Crystal; Space group; Theory; Remark; Directional harmonic mean hole mass ⟨1/mh*⟩⁻¹ [m₀]
matlockite-type BaFI; P4/nmm; r²SCAN; doubtful; 1.021